Calculated properties

When the ring cleavage of cyclo[BBB]* to give BBB* on the (110) facet of Mo is calculated with r²SCAN+rVV10//rev-vdW-DF2 (remark: not checked against measurements), the energy of reaction with all species adsorbed separately is -0.98 eV.
When the etch step *CuCl + *Cl → CuCl2(g) (the Cu is an adatom, and takes Cl from the terrace) on Cu(111) with 4.6 Cl per nm² on its terrace (0.88 nm² cell) is calculated with rev-vdW-DF2//r²SCAN+rVV10 (remark: not checked against measurements), the energy change of the surface reaction up to the adsorbed products, without desorption is -0.36 eV.
When SiBr* → Br* + Si* on Si-terminated tetragonal MoSi2(112) is calculated with optB88-vdW//rev-vdW-DF2 (remark: not checked against measurements; the surface itself rearranges), the energy of reaction with all species adsorbed separately is -0.60 eV.
When the reaction H2* + F* → HF* + H* on Al-terminated RuAl(100) is calculated with rev-vdW-DF2 (remark: not checked against measurements), the energy of reaction with all species adsorbed separately is 1.57 eV.
We ran ωB97M-V//r²SCAN+rVV10 on the reaction O-H* + Ru(tmm)(CO)3 → O-Ru(CO)3(tmm·H)* (Ru(tmm)(CO)3 = tricarbonyl(trimethylenemethane)ruthenium) at a full inhibitor layer of butylphosphonic acid (bound by BuPO3H2 + OH* → PC4H10O3* + H2O; 3.3 per nm²), less one molecule per cell, on amorphous HfO2 with 6.7×10¹⁴ OH/cm² (1.19 nm² of surface per supercell) (remark: not checked against measurements; a product has no bond to the surface, and might desorb; one patch of a glass that a learned potential made) and found that its energy of the adsorbed products relative to the separated reactants is -0.58 eV.
When the reaction O-H* + Hf(OiPr)4 → O-Hf(OiPr)3* + iPrOH (Hf(OiPr)4 = tetraisopropoxohafnium) on amorphous WO3 with 4.1 × 10¹⁴ OH/cm² (model of W native oxide) (1.46 nm² of surface per supercell) is calculated with optB88-vdW//r²SCAN+rVV10 (remark: not checked against measurements; one patch of a glass that a learned potential made; other bonds change too), the energy of the adsorbed products relative to the separated reactants is -2.98 eV, the energy of the separated products relative to the separated reactants is -1.67 eV and the E_des of the gaseous product is 1.31 eV.
When CH3CHOH(a) → CH2CHOH(a) + H(a) on the Ru(0001) facet is calculated with RPBE//rev-vdW-DF2 (remark: not checked against measurements), the energy of reaction with all species adsorbed separately is -0.20 eV.
When the reaction HfCp(OMe)3 → C8H13HfO3* + H* (by C-H scission; HfCp(OMe)3 = (cyclopentadienyl)trimethoxohafnium) at a full inhibitor layer of acetic acid (bound by AcOH → C2H3O2* + ½ H2; 7.4 per nm²), less one molecule per cell, on bare W(110) (1.48 nm² cell) is calculated with r²SCAN+rVV10 (remark: not checked against measurements; other bonds change too), the energy of the adsorbed products relative to the separated reactants is -0.48 eV.
We ran ωB97M-V//r²SCAN+rVV10 on the reaction O-H* + Hf(MeCp)2Me2 → O-Hf(MeCp)2Me* + CH4 (Hf(MeCp)2Me2 = dimethylbis(methylcyclopentadienyl)hafnium) on amorphous SiO2 with 4.1×10¹⁴ OH/cm² (1.45 nm² of surface per supercell) (remark: not checked against measurements; one patch of a glass that a learned potential made; the slab has a lower form) and found that its energy of the adsorbed products relative to the separated reactants is -2.82 eV, its energy of the separated products relative to the separated reactants is -2.64 eV and its E_des of the gaseous product is 0.19 eV.
We ran RPBE//rev-vdW-DF2 on SiCl4* → SiCl3* + Cl* on the Si-terminated tetragonal WSi2(112) surface (remark: not checked against measurements) and found that its energy of reaction with all species adsorbed separately is -1.43 eV.
We ran r²SCAN+rVV10 on the reaction N-H* + MoCl5 → N-MoCl4* + HCl on NH-terminated TiN(111) (a full NH monolayer on the sites of the next N layer) (0.93 nm² of surface per supercell) (remark: not checked against measurements) and found that its energy of the adsorbed products relative to the separated reactants is -1.13 eV, its energy of the separated products relative to the separated reactants is -0.69 eV, its net reaction energy with reactants and products at infinite separation and the surface annealed is -2.08 eV and its E_des of the gaseous product is 0.44 eV.
When the reaction CH(CH3)2* → H* + C3H6(g) (β-hydride elimination; the group's β H atom goes to a surface Ge atom that is two bonds from its site) at the two atoms of one dimer (Ge-CH(CH3)2 and Ge-H) on otherwise clean Si(001)-2×1, with its top layer of Ge (simulation box cross-sectional area: 2.36 nm2) is calculated with RPBE//r²SCAN+rVV10 (remark: not checked against measurements; a state with two lone dangling bonds may have a lower, spin-polarized form), the E(separated products) − E(initial state) is 1.30 eV, the reaction energy (to the adsorbed products, before desorption) is 1.12 eV and the E_des of the gas-phase product is 0.18 eV.
When the reaction C3H9OSi* + H2O → C3H10OSi + OH* at a full inhibitor layer of (dimethylamino)trimethylsilane (bound by SiMe3(NMe2) + H* → SiC3H9* + C2H7N; 3.0 per nm²) on hydroxylated m-ZrO2(-111) slab carrying 4.5 bridging OH per nm² (1.33 nm² of surface per supercell) is calculated with r²SCAN+rVV10 (remark: this method missed its lab check on layers' densities and losses), the energy of the adsorbed products relative to the separated reactants is -0.13 eV, the energy of the separated products relative to the separated reactants is 0.72 eV and the E_des of the gaseous product is 0.84 eV.
When the reaction O-H* + RuO4 → O-RuO3(OH)* on amorphous MoO3 with 4.1 OH/nm² (model of the native oxide on Mo) (1.46 nm² of surface per supercell) is calculated with HSE06-D3(BJ)//r²SCAN+rVV10 (remark: not checked against measurements; one patch of a glass that a learned potential made), the energy of the adsorbed products relative to the separated reactants is 0.56 eV.
We ran RPBE//rev-vdW-DF2 on OBO(a) → BO(a) + O(a) on the Rh(111) facet (remark: not checked against measurements) and found that its energy of reaction with all species adsorbed separately is 0.46 eV.
We ran RPBE//rev-vdW-DF2 on the reaction Al(CH3)2ClF* → Al(CH3)ClF* + CH3* on Al/Ir-terminated IrAl(110) (remark: this method puts whole depositions too far uphill) and found that its energy of reaction with all species adsorbed separately is -0.84 eV.